DFT results

* Co3LaBa2O7 (Pmmm): vdW-DF2 magnetic moment 0.57 μB/atom
* ScAuTi2O6 (I-42m): r2SCAN meta-GGA calculated electronic band gap 1.06 eV